First-principles data

formula  method  cell volume per atom [Å3/atom]
2H-SSeW  PET-OMat-S+D3(BJ) (machine-learned potential)  19